DFT results

| Crystal | Symmetry | Method | Result |
|---|---|---|---|
| hexagonal Sc10In3Bi3 | P-62m | r²SCAN | mean Bader charge (Sc) 1.26 e; mean Bader charge (In) -2.26 e; mean Bader charge (Bi) -1.95 e |
| KTlGa2Cl8 | R-3 | r2SCAN+rVV10 | mean Bader charge (K) 0.88 e; mean Bader charge (Tl) 0.82 e; mean Bader charge (Ga) 1.65 e; mean Bader charge (Cl) -0.63 e |